Simulation summary

formula & space group & system & functional & volume per atom [Å³ per atom] \\
\hline
AlInB₂Sb₄ & P-4m2 & (2,2) superlattice & PBEsol & 24.4 \\
In2Al2SbAsP2 & Pmm2 & 1 + 1 superlattice & PET-OMat-S (machine-learned potential) & 26.3 \\